{"formula": "first intermediate in the aqueous cleavage of the Si-Ge bond of SiH2(OH)-Ge(SiH3)3 (a cluster model of SiGe) by F⁻", "case": "3 further explicit waters, etchant at 1 mol/L, associative path; at this point: adduct", "xc": "B3LYP-D4/C-PCM", "interatomic distance r(Si-Ge) for the bond to the departing group [Å]": 2.599, "length of the new Si-F bond [Å]": 1.768, "entering group–reaction centre–leaving group bond angle [°]": 178}
{"formula": "TS1 structure on the aqueous-phase pathway for Si–Ge scission of SiH₂(OH)-Ge(SiH₃)₃ (a molecular model of SiGe) by the OH⁻ anion", "case": "3 further explicit waters, etchant at 1 mol/L, direct path with no adduct; at this point: Si-O forms, Si-Ge breaks and H transfer", "xc": "B3LYP-D4/C-PCM", "interatomic distance r(Si-Ge) for the bond to the departing group [Å]": 2.462, "magnitude of the unstable-mode frequency [1/cm]": 141, "forming Si–O bond distance [Å]": 2.173, "attack angle relative to the bond to the leaving group [°]": 179}
{"formula": "the first transition state in the aqueous cleavage of the Si-Ge bond of Si(GeH3)(OH)2-GeH3 (a cluster model of SiGe) by H3PO4", "case": "3 further explicit waters, etchant at 1 mol/L, associative path; at this point: Si-O forms", "xc": "B3LYP-D4/C-PCM", "interatomic distance r(Si-Ge) for the bond to the departing group [Å]": 2.391, "magnitude of the unstable-mode frequency [1/cm]": 95, "forming Si–O bond distance [Å]": 2.219, "attack angle relative to the bond to the leaving group [°]": 79}
{"formula": "third intermediate in the aqueous cleavage of the Si-Ge bond of Si(GeH3)2(OH)-GeH3 (a cluster model of SiGe) by water", "case": "3 further explicit waters, in pure water, associative path; at this point: with the bond broken and a new group on the center", "xc": "B3LYP-D4/C-PCM", "interatomic distance r(Si-Ge) for the bond to the departing group [Å]": 4.552}
{"formula": "the intermediate in the aqueous oxidation of the Si-Ge bond of Si(GeH3)2F-GeH3 (a cluster model of SiGe) by peracetic acid", "case": "3 further explicit waters, etchant at 1 mol/L, multistep oxidation; at this point: adduct", "xc": "B3LYP-D4/C-PCM", "interatomic distance r(Si-Ge) for the bond to the departing group [Å]": 2.408, "length of the new Si-O bond [Å]": 2.033, "entering group–reaction centre–leaving group bond angle [°]": 82}
{"formula": "second intermediate in the aqueous oxidation of the Si-Ge bond of Si(SiH3)2(OH)-GeH3 (a cluster model of SiGe) by H2O2", "case": "3 further explicit waters, etchant at 1 mol/L, multistep oxidation; at this point: adduct", "xc": "B3LYP-D4/C-PCM", "interatomic distance r(Si-Ge) for the bond to the departing group [Å]": 2.514}
{"formula": "intermediate in the aqueous oxidation of the Si-Ge bond of Si(SiH3)2(OH)-GeH3 (a cluster model of SiGe) by HO2⁻", "case": "3 further explicit waters, etchant at 1 mol/L, multistep oxidation; at this point: adduct", "xc": "B3LYP-D4/C-PCM", "interatomic distance r(Si-Ge) for the bond to the departing group [Å]": 2.622}
{"formula": "fourth transition state in the aqueous cleavage of the Si-Ge bond of Si(GeH3)F2-GeH3 (a cluster model of SiGe) by HF2⁻", "case": "3 further explicit waters, etchant at 1 mol/L, associative path; at this point: H transfer", "xc": "B3LYP-D4/C-PCM", "interatomic distance r(Si-Ge) for the bond to the departing group [Å]": 5.369, "magnitude of the unstable-mode frequency [1/cm]": 323}